Computed values

a near-interface O vacancy complexed with 2 H atoms at a-Al2O3/β-Ga2O3(-201) (at a depth of 3.1 Å in amorphous Al2O3 from interface 1) was studied in HISS (remark: one site in one model; a metastable level in HSE06; its depth differs with its charge; the same calculation in HSE06 missed its lab check), where its (+3/+2) charge transition level above the VBM of β-Ga2O3 equals 1.79 eV.